a free-standing (112) slab of tetragonal (P42/nmc) HfO$_{2}$ with 8 cation layers (indexed to lattice parameters 3.6, 3.6 and 5.2 Å, peroxo groups on both faces, from 1 added O per 36 Å² cell on each) was studied in LDA on r²SCAN+rVV10 geometries (remark: not checked against measurements), where its absolute vacuum-level difference between the two surfaces equals 0.00 eV.
Within r²SCAN on r²SCAN+rVV10 geometries, a free-standing (001) slab of antipolar orthorhombic (Pbca) Hf$_{0.5}$Zr$_{0.5}$O$_{2}$ with 6 cation layers (alternating Hf/Zr planes, NH replacing O at a coverage of 2 per 53 Å² per side, indexed to a 10.0 × 5.2 × 5.1 Å cell) (remark: not checked against measurements; sensitive to the arrangement of H) is found to have an absolute vacuum-level difference between the two surfaces of 0.00 eV.